DFT results

1. amorphous SiO2 with 4.1 OH per nm², MoOF4 adsorbed on a full inhibitor layer of (dimethylamino)trimethylsilane (bound by SiMe3(NMe2) + H* → SiC3H9* + C2H7N; 2.8 per nm²), 1.45 nm² cell: r2SCAN+rVV10 (remark: one patch of a glass that a learned potential made; the slab has a lower form) shortest molybdenum–carbon distance, from the molecule to an inhibitor 3.11 angstrom, precursor Mo height above the top non-hydrogen atom of the undisturbed layer 0.6 angstrom, net Bader charge of the adsorbed molecule -0.06 e